Simulation summary

Ba3In2O6 in I4/mmm, -2.4% biaxial strain in the (001) plane | DFT (PBEsol) | calculated smallest valence-to-conduction band gap at the same k-point: 1.748 eV
Li3MgPt4Zn4 in Cm | r²SCAN+SOC | DOS near EF (about ±0.4 eV): 0.237 states/eV per atom
Rb4ZnCdGeSn in Cm | MGGAC | calculated bandgap energy: 0.66 eV
RbTl2TaSe4 in I-42m | DFT (PBEsol) | a-axis length: 7.800 Å | unit-cell parameter c: 8.219 Å | mass per unit volume: 6.582 g cm⁻³ | mean nearest-neighbour distance: 2.717 Å
LaCuO3 in R-3c, +1% uniaxial strain along [11-20] | r2SCAN meta-GGA | reflectance (589 nm): 43.83 % | optical constant n at 589 nm: 1.235 | k at 589 nm: 1.949 | optical constant n at 193 nm: 1.975 | k at 193 nm: 1.026
Mg4CdBeS6 in P2/m | SCAN | volume: 17.5 Å³/atom
ordered ZnSn0.5Si0.5Sb2 in I-4 | PET-OMAD-S (machine-learned potential) | volume: 29.0 Å³/atom
MgCdZnSe3 in P6_3mc | PBEsol+U | calculated bandgap energy: 1.10 eV